First-principles data

Compound & Symmetry & Method & Calculated band gap [eV] \\
\hline
Pa₂GeTe & R3̄m & HSE06 hybrid DFT & 0.00 \\
MnZrO₄ & I4₁md & HSE06 hybrid DFT & 2.55 \\
La3V4Fe3 & P-3m1 & r2SCAN meta-GGA & 0.00 \\
Sr₃Si₂O₇ & I4/mmm & HSE06 hybrid DFT & 5.62 \\
cesium iron pyrophosphate & P2₁/c & r2SCAN+U & 2.79 \\
ScMoSbO₆ & C2/c & r2SCAN+rVV10 & 2.27 \\
GdCu₂O₄ & C2/c & r2SCAN+U & 0.72 \\
BiAuO2 & P21/m & HSE06 hybrid DFT & 1.85 \\